hexagonal ThNi$_{2}$(0001)/hexagonal Hf$_{5}$Ge$_{3}$(0001) was studied in r2SCAN+rVV10, where its work of separation equals 4.80 J/m², its shortest distance across equals 2.32 Å and its contact potential equals 1.53 eV.
Pnma InSbS3(001) on P4mm BaTiO3(210) was studied in r2SCAN+rVV10, where its work of separation equals 0.640 J/m², its shortest distance across equals 1.96 Å and its interface dipole equals 1.58 eV.
cubic RbI(100)/orthorhombic Ca$_{2}$GeO$_{4}$(100) was studied in r2SCAN+rVV10, where its work of separation equals 0.523 J/m², its shortest distance across equals 2.75 Å and its interface dipole equals 1.26 eV.
Within r2SCAN+rVV10, monoclinic NbTe$_{2}$(20$\bar{1}$)/trigonal IrGe$_{4}$(0001) is found to have a work of separation of 1.04 J/m², a shortest distance across of 2.60 Å and a contact potential of 0.418 eV.
Fm-3m BaO(100) on F-43m CdSe(100) was studied in r2SCAN+rVV10, where its work of separation equals 0.745 J/m², its shortest distance across equals 2.18 Å and its interface dipole equals -2.49 eV.
cubic Li(100)/tetragonal YSi$_{2}$(001) was studied in r2SCAN+rVV10, where its work of separation equals 1.92 J/m², its shortest distance across equals 2.46 Å and its contact potential equals -1.46 eV.
cubic ScF$_{3}$(100)/cubic RuS$_{2}$(100) was studied in r2SCAN+rVV10, where its work of separation equals 0.809 J/m², its shortest distance across equals 2.13 Å and its interface dipole equals 1.03 eV.
tetragonal Bi$_{2}$O$_{2}$Se(103)/monoclinic BaTi$_{2}$O$_{5}$(001) was studied in r2SCAN+rVV10, where its work of separation equals 0.804 J/m², its shortest distance across equals 2.18 Å and its interface dipole equals 1.05 eV.
Im-3m Fe(100) on Fm-3m LaBi(100) was studied in r2SCAN+rVV10, where its work of separation equals 1.43 J/m², its shortest distance across equals 2.73 Å and its contact potential equals -0.0297 eV.
tetragonal BaSe$_{3}$(100)/cubic SrS(100) was studied in r2SCAN+rVV10, where its work of separation equals 0.398 J/m², its shortest distance across equals 3.02 Å and its interface dipole equals 0.860 eV.
Within r2SCAN+rVV10, Ir(001) on an Al$_{2}$O$_{3}$(100) (β-gallia structure) substrate (remark: this method failed a lab check: a work of adhesion's change between two substrates) is found to have a work of separation of 0.820 J/m², a work of adhesion (at most twice the metal's surface energy) of 0.823 J/m² and a contact angle of 140 degrees.
Within r2SCAN+rVV10, Mo(110) on a CaTiO$_{3}$(100) (orthorhombic perovskite structure) substrate (remark: this method failed a lab check: a work of adhesion's change between two substrates) is found to have a work of separation of 2.03 J/m², a work of adhesion (at most twice the metal's surface energy) of 2.03 J/m² and a contact angle of 113 degrees.
Within r2SCAN+rVV10, Cu(001) on ZrO2(−111) (baddeleyite structure) (remark: this method failed a lab check: a work of adhesion's change between two substrates) is found to have a work of separation of 1.06 J/m², a work of adhesion (at most twice the metal's surface energy) of 1.06 J/m² and a contact angle of 118 degrees. Measurements on Cu on ZrO2 find a work of adhesion of 0.65 J/m² (liquid metal).
Within r2SCAN+rVV10, tetragonal HfH$_{2}$(101)/hexagonal PtSb(10$\bar{1}$0) is found to have a work of separation of 1.71 J/m², a shortest distance across of 2.51 Å and a contact potential of -0.846 eV.
Within r2SCAN+rVV10, W(110) [Im$\bar{3}$m]/cubic CoAl(110), lattice match 3 is found to have a work of separation of 4.91 J/m², a shortest distance across of 2.42 Å and a contact potential of -0.186 eV.
Within r2SCAN+rVV10, cubic YPd$_{3}$(111)/hexagonal WS$_{2}$(0001) (remark: this method failed a lab check: work of separation) is found to have a work of separation of 1.12 J/m².